First-principles data

CuCo5S8 (copper cobalt sulfide) [F-43m]
functional: r2SCAN meta-GGA
permittivity at 633 nm (ε1): 9.7
permittivity at 633 nm (ε2): 13

MgHfIr2 intermetallic [P4/mmm]
functional: r2SCAN meta-GGA
permittivity at 633 nm (ε1): -5.9
permittivity at 633 nm (ε2): 25

EuCo2Al9 intermetallic [P6/mmm]
functional: r2SCAN meta-GGA
permittivity at 633 nm (ε1): 6.0
permittivity at 633 nm (ε2): 34

CrPd3Pt4 intermetallic [I4/mmm]
functional: r2SCAN meta-GGA
permittivity at 633 nm (ε1): -19
permittivity at 633 nm (ε2): 27

NbNi2Zn2 intermetallic [Cmmm]
functional: r2SCAN meta-GGA
permittivity at 633 nm (ε1): -12
permittivity at 633 nm (ε2): 22

Ti4Co3Zn intermetallic [Pmmm]
functional: r2SCAN meta-GGA
permittivity at 633 nm (ε1): 10
permittivity at 633 nm (ε2): 19

Sc3CuAu2Zn3 intermetallic [P-62m]
functional: r2SCAN meta-GGA
permittivity at 633 nm (ε1): -7.4
permittivity at 633 nm (ε2): 21

SrAg2Sn2 intermetallic [C2/m]
functional: r2SCAN meta-GGA
permittivity at 633 nm (ε1): 3.9
permittivity at 633 nm (ε2): 11

Sr2GaGe (strontium gallium germanide) [Amm2]
functional: r2SCAN meta-GGA
permittivity at 633 nm (ε1): 7.9
permittivity at 633 nm (ε2): 18

Er2NiSn6 [Cmmm]
functional: r2SCAN meta-GGA
permittivity at 633 nm (ε1): -4.7
permittivity at 633 nm (ε2): 24

Mg3Cu2 intermetallic [R-3]
functional: r2SCAN meta-GGA
permittivity at 633 nm (ε1): -27
permittivity at 633 nm (ε2): 9.7

Hf3ZrCo2 intermetallic [Pmc21]
functional: r2SCAN meta-GGA
permittivity at 633 nm (ε1): 6.1
permittivity at 633 nm (ε2): 21